Compound & Symmetry & Functional & Result \\
\hline
NaZn13-type BaCu13 & - & r2SCAN & orbital-resolved DOS at E_F for Ba 5d (eV⁻¹ per Ba atom) 0.55; orbital-resolved DOS at E_F for Cu 3d (eV⁻¹ per Cu atom) 0.097 \\
C24H38N4NiO4P2S4 & P-1 & r²SCAN+rVV10 & ∂E_g/∂p 0.2 meV/GPa; computed hydrostatic deformation potential of the gap (dE_g/dlnV) 0.00 eV; computed volume deformation potential of the minimum direct band gap -0.02 eV; bulk modulus −V(∂P/∂V) 9.5 GPa \\